Relaxed structures from a DFT study of Nb on Zr's site next to interstitial F in ZrO2 (P21/c)

They can include metastable forms, forms that only their symmetry keeps from distorting, and reference structures, such as a clean host or a free molecule. Many lattices were held, and may come from another functional. Learned potentials proposed many of the starting structures, and made any amorphous part.

A supercell with the defect (1 F, 1 Nb, 96 O and 47 Zr atoms, charge -2, net moment 2 μB), relaxed in HSE06:
145
Lattice="-4.2917 -10.4497 -5.2508 4.2917 -10.4497 5.2508 -11.1685 5.2249 5.2802" pbc="T T T"
Zr -3.225 -10.299 -3.691
O -4.902 -9.152 -2.768
O -4.571 -11.801 -2.48
O -4.484 -6.595 -2.501
O -2.568 -9.566 -1.856
O -2.617 -14.769 -1.842
O -7.775 -9.539 -1.833
O -2.613 -4.322 -1.832
Zr -6.072 -10.669 -1.522
Zr -6.052 -5.47 -1.522
Zr -3.751 -13.238 -1.094
Zr -9.006 -8.051 -1.073
Zr -3.79 -8.1 -1.124
O -12.305 -7.207 -0.97
O -2.105 -17.392 -0.783
O -7.27 -12.159 -0.771
O -7.253 -6.951 -0.783
O -2.1 -6.949 -0.794
O -2.184 -12.093 -0.558
O -0.233 -19.64 -0.156
O -5.36 -14.388 -0.127
O -0.242 -14.394 -0.127
O -10.521 -9.22 -0.096
O -5.37 -9.176 -0.133
O -0.229 -9.161 -0.054
O -5.368 -3.96 -0.112
O -0.247 -3.969 -0.137
O -10.461 -3.904 -0.125
O -10.034 -6.521 0.124
O -4.916 -6.497 0.127
O -4.947 -11.707 0.155
F -12.264 -5.402 0.524
O -3.037 -13.997 0.817
O -3.042 -8.754 0.792
O -8.191 -8.745 0.805
O -8.173 -3.519 0.808
O -3.04 -3.513 0.8
O -13.485 -3.334 0.901
Zr -1.307 -18.098 1.107
Zr -6.488 -12.839 1.119
Zr -1.351 -12.823 1.145
Zr -6.492 -7.614 1.099
Zr -1.327 -7.635 1.108
Zr -11.739 -7.547 1.12
Zr -11.658 -2.393 1.133
Zr -6.492 -2.4 1.122
Zr -1.325 -2.38 1.113
Zr -4.246 -15.459 1.543
Zr 0.913 -15.439 1.516
Zr -9.419 -10.209 1.545
Zr -4.243 -10.231 1.546
Zr 0.901 -10.232 1.528
Zr -9.425 -5.009 1.535
Zr -4.235 -5.01 1.535
Zr 0.902 -5.004 1.51
Zr -4.255 0.231 1.551
O -7.675 -6.118 1.837
O -2.533 -6.129 1.847
O -7.678 -0.897 1.837
O -2.568 -0.91 1.84
O -2.528 -16.603 1.851
O -2.569 -11.366 1.942
O -7.698 -11.345 1.852
O -13.145 -6.618 2.271
O -0.644 -14.351 2.525
O -5.808 -14.333 2.513
O -10.99 -9.08 2.514
O -5.805 -9.107 2.505
O -0.666 -9.113 2.539
O -10.962 -3.861 2.52
O -5.794 -3.888 2.518
O -0.651 -3.892 2.483
O -5.833 1.344 2.53
O -10.486 -6.542 2.711
O -5.369 -17.015 2.767
O -10.522 -11.78 2.781
O -5.368 -11.788 2.772
O -0.206 -11.792 2.775
O -5.349 -6.57 2.761
O -0.203 -6.579 2.762
O -10.525 -1.354 2.771
O -5.366 -1.345 2.779
O -8.667 -14.769 3.449
O -3.46 -14.78 3.427
O 1.676 -9.552 3.416
O -8.655 -9.545 3.436
O -8.623 -4.329 3.419
O -3.468 -4.324 3.429
O -8.695 0.781 3.433
O -3.481 -9.533 3.451
Zr -6.944 -10.668 3.738
Zr -6.931 -5.451 3.729
Zr -1.752 -5.434 3.737
Zr -6.981 -15.906 3.81
Zr -12.087 -10.661 3.755
Zr -1.77 -10.667 3.768
Nb -12.06 -5.497 3.799
Zr -12.076 -0.23 3.754
Zr -6.942 -0.236 3.758
Zr -9.827 2.347 4.132
Zr -9.854 -13.264 4.188
Zr -4.66 -13.287 4.159
Zr 0.485 -13.29 4.169
Zr 0.482 -8.063 4.171
Zr -9.882 -8.022 4.152
Zr -4.675 -8.049 4.172
Zr -9.861 -2.882 4.172
Zr -4.676 -2.836 4.17
O -8.118 -12.175 4.472
O -2.962 -12.154 4.501
O 2.198 -12.158 4.473
O -8.123 -6.94 4.466
O -2.967 -6.924 4.489
O -8.127 -1.747 4.477
O -6.245 -9.173 5.129
O -6.238 -3.964 5.138
O -1.092 -9.168 5.165
O -10.96 -11.694 5.398
O -5.798 -11.708 5.392
O -0.63 -11.717 5.396
O -10.888 -6.535 5.429
O -5.794 -6.492 5.39
O -0.636 -6.491 5.391
O -10.942 -1.277 5.406
O -5.799 -1.289 5.405
O -10.897 3.93 5.407
O 1.255 -8.746 6.048
O -9.057 1.642 5.998
O -9.07 -8.733 6.053
O -3.928 -8.713 6.085
O -9.047 -3.547 6.055
O -3.914 -3.504 6.06
Zr -7.368 -7.613 6.357
Zr -2.214 -7.591 6.394
Zr -7.367 -2.395 6.369
Zr -5.111 -10.247 6.782
Zr -5.114 -4.996 6.792
O -8.529 -11.3 7.098
O -8.549 -6.128 7.116
O -3.396 -6.076 7.099
O -8.565 -0.918 7.12
O -6.678 -9.104 7.756
O -6.682 -3.877 7.763
O -6.216 -6.566 8.016
Zr -7.77 -5.447 9.01
